Simulation summary

monoclinic (P21/c) Hf0.5Zr0.5O2 with Ba on 3.12% of the cation sites and compensating vacancies on 1.56% of the O sites (clamped to the polar phase's (001) plane at +3% biaxial strain, in its own lowest orientation, one quasi-random Zr16Hf15BaO63 cell) was studied in HSE06 on r²SCAN+rVV10 geometries (remark: not checked against measurements), where its highest filled level relative to the polar Pca21 film's (aligned at the anions) equals -0.02 eV and its lowest empty level relative to the polar Pca21 film's (aligned at the anions) equals 0.21 eV.
Within HSE06 on r²SCAN+rVV10 geometries, antipolar orthorhombic (Pbca) HfO2 with Gd on 6.25% of the cation sites and compensating vacancies on 1.56% of the O sites (clamped to the polar phase's (001) plane at 0% biaxial strain, in its own lowest orientation, one quasi-random Hf30Gd2O63 cell) (remark: not checked against measurements; 4f levels left out) is found to have a highest filled level relative to the polar Pca21 film's (aligned at the anions) of -0.11 eV and a lowest empty level relative to the polar Pca21 film's (aligned at the anions) of 0.59 eV.